Simulation summary

Ga4PSb3 (R3m, No. 160), indium atom occupying a gallium lattice site (site 1 of 4), 1 out of 16
functional: r²SCAN
substitution energy: 0.40 eV